Calculated properties

* ReSeS (space group P2/m, monoclinic): PBEsol mean density of states in a window of roughly ±0.4 eV centred on EF 0.362 states/eV per atom
* Mn3Pd2PtNi6 (space group C2/m, monoclinic): HSE06 (remark: doubtful: the cell isn't fully relaxed) mean density of states in a window of roughly ±0.4 eV centred on EF 0.339 states/eV per atom, degree of spin polarisation around EF -32.51 %, maximum local spin moment 4.280 Bohr magnetons, formation energy referenced to the P4/mmm phases of MnPtNi2 and MnPdNi2 5.007 meV/atom
* La2Lu3ZrGa4 (space group C222, orthorhombic): PBEsol mean density of states in a window of roughly ±0.4 eV centred on EF 0.940 states/eV per atom, modulus of rigidity (Hill average) 36.00 GPa, Hill-averaged Young's modulus 91.65 GPa, maximum phonon frequency at Γ (simulation cell) 224.4 1/cm, formation energy referenced to the I4/mmm phases of LaLu2Ga2 and LaZr2Ga2 18.04 meV/atom, Voigt-Reuss-Hill Poisson ratio ν_VRH 0.273
* SrAuIn (space group P-1, triclinic): r2SCAN mean density of states in a window of roughly ±0.4 eV centred on EF 0.507 states/eV per atom, maximum phonon frequency at Γ (simulation cell) 142.6 1/cm
* WHf3S8 (space group P-6m2, hexagonal): r2SCAN mean density of states in a window of roughly ±0.4 eV centred on EF 0.224 states/eV per atom
* Mg3TaNb2N6 (space group C2/m, monoclinic): r²SCAN+SOC mean density of states in a window of roughly ±0.4 eV centred on EF 0.325 states/eV per atom, formation energy referenced to the R-3m phases of MgTaN2 and MgNbN2 -5.281 meV/atom
* Ca3YAl8 (space group P3m1, trigonal): vdW-DF-C09 mean density of states in a window of roughly ±0.4 eV centred on EF 0.526 states/eV per atom
* VW2TiSi8 (space group P4/mmm): PBEsol mean density of states in a window of roughly ±0.4 eV centred on EF 0.311 states/eV per atom, modulus of rigidity (Hill average) 159.3 GPa, Hill-averaged Young's modulus 376.4 GPa, elastic modulus C11 315.0 GPa, elastic modulus C12 160.5 GPa, elastic modulus C13 97.00 GPa
* Mg9InAl2 (space group P4/mmm, tetragonal): r2SCAN mean density of states in a window of roughly ±0.4 eV centred on EF 0.389 states/eV per atom
* TaVIr2O8 (space group Immm, orthorhombic), -0.5% biaxial strain in the (001) plane: AM05 mean density of states in a window of roughly ±0.4 eV centred on EF 0.411 states/eV per atom, degree of spin polarisation around EF 29.22 %, maximum local spin moment 1.010 Bohr magnetons
* Y3Sb2Se (space group C2/m, monoclinic): revTPSS mean density of states in a window of roughly ±0.4 eV centred on EF 0.316 states/eV per atom
* In2Al4N3As3 (space group P3m1, trigonal), on the lattice of Ga2Al4N3As3: optB88-vdW mean density of states in a window of roughly ±0.4 eV centred on EF 0.092 states/eV per atom
* Ir3SnPb2 (space group R32, rhombohedral): WC mean density of states in a window of roughly ±0.4 eV centred on EF 0.527 states/eV per atom
* FeIr5 (space group Cmmm), -1.2% uniaxial strain along [100]: HSE06 mean density of states in a window of roughly ±0.4 eV centred on EF 0.625 states/eV per atom, maximum local spin moment 3.663 Bohr magnetons, E_strain 2.448 meV/atom, longitudinal stress in uniaxial tension (+) or compression (−) -4.484 GPa
* MoRu3 (space group Pm-3m, cubic): WC mean density of states in a window of roughly ±0.4 eV centred on EF 0.943 states/eV per atom
* La3Y3Zn3AlSn2 (space group Imm2, orthorhombic), on the lattice of La3Y3Zn3AlGa2: TM mean density of states in a window of roughly ±0.4 eV centred on EF 0.596 states/eV per atom
* FeI4 (space group Cmmm, orthorhombic): SCAN+rVV10 mean density of states in a window of roughly ±0.4 eV centred on EF 0.909 states/eV per atom, maximum local spin moment 3.467 Bohr magnetons
* WRu3AlGa (space group I4/mmm, tetragonal): HSE06 mean density of states in a window of roughly ±0.4 eV centred on EF 0.342 states/eV per atom, maximum phonon frequency at Γ (simulation cell) 335.2 1/cm
* ZrVNb2 (space group Imm2, orthorhombic): r²SCAN+D3(BJ) mean density of states in a window of roughly ±0.4 eV centred on EF 1.186 states/eV per atom, degree of spin polarisation around EF -1.20 %, maximum local spin moment 2.295 Bohr magnetons
* CaMo2O4 (space group Cmcm): r²SCAN+D3(BJ) mean density of states in a window of roughly ±0.4 eV centred on EF 0.277 states/eV per atom
* Ca6MgCd3In2 (space group I4mm, tetragonal): PBEsol mean density of states in a window of roughly ±0.4 eV centred on EF 0.593 states/eV per atom, modulus of rigidity (Hill average) 25.89 GPa, Hill-averaged Young's modulus 62.26 GPa, elastic modulus C11 76.06 GPa, elastic modulus C12 3.49 GPa, elastic modulus C13 25.19 GPa
* LaLuCo2Si2 (space group Imma): rVV10 mean density of states in a window of roughly ±0.4 eV centred on EF 0.610 states/eV per atom
* Ge2MoSiO6 (space group R3, rhombohedral): r2SCAN mean density of states in a window of roughly ±0.4 eV centred on EF 0.305 states/eV per atom, degree of spin polarisation around EF 100 %, maximum local spin moment 1.748 Bohr magnetons
* InGeSb (space group P213, cubic), on the lattice of AuGeSb: LDA mean density of states in a window of roughly ±0.4 eV centred on EF 0.539 states/eV per atom